Calculations on Nb2Ta2CN3 in P3m1, No. 156 (in the unit cell of Nb2Mo2CN3) with hybrid DFT (HSE06) yield a density of states within about 0.2 eV of the Fermi energy of 0.333 states/eV per atom.